DFT results

1. monoclinic TaV5C4 [C2/m, monoclinic], (100) face, thickness t = 12.3 Å: r²SCAN+SOC (remark: doubtful: it includes the strain energy of another functional's geometry) surface energy γ 2.51 J/m²
2. tetragonal BaZrIr [P4/nmm, tetragonal], (100) face, thickness t = 14.0 Å: optB88-vdW (remark: doubtful: it includes the strain energy of another functional's geometry) surface energy γ 1.12 J/m²
3. tetragonal NaAlSe2 [I4/mcm, tetragonal], (100) face, thickness t = 7.5 Å: r²SCAN+D3(BJ)-ATM surface energy γ 0.27 J/m²
4. Li2CuSn2 [I41/amd], (001) surface, 9.6 Å film: r²SCAN+SOC surface energy γ 0.98 J/m²
5. K2NaI3 [Immm], (100) surface, 9.5 Å film: r2SCAN surface energy γ 0.21 J/m²
6. Y2PTe [R-3m], (11-20) surface, 8.1 Å film: GAM (remark: doubtful: it includes the strain energy of another functional's geometry) surface energy γ 0.93 J/m²
7. tetragonal CrRh4 [I4/m, tetragonal], (110) face, thickness t = 4.2 Å: BLYP (remark: doubtful: it includes the strain energy of another functional's geometry) surface energy γ 1.88 J/m²
8. trigonal RbTlS [P3m1, trigonal], (11-20) face, thickness t = 8.6 Å: HSE06 surface energy γ 0.19 J/m²
9. orthorhombic ordered LaGa0.5Al2.5 [Amm2, orthorhombic], (010) face, thickness t = 13.2 Å: rev-vdW-DF2 (remark: doubtful: it includes the strain energy of another functional's geometry) surface energy γ 1.32 J/m²
10. tetragonal Mg4NbRh5 [P4/mmm, tetragonal], (101) face, thickness t = 12.2 Å: r2SCAN surface energy γ 2.01 J/m²
11. monoclinic LaSbP2 [Cm, monoclinic], (010) face, thickness t = 4.0 Å: PBEsol+D3(BJ) (remark: doubtful: it includes the strain energy of another functional's geometry) surface energy γ 1.00 J/m²
12. CoNiCuAl2 [P3m1], (11-20) surface, 3.9 Å film: PBEsol surface energy γ 1.78 J/m²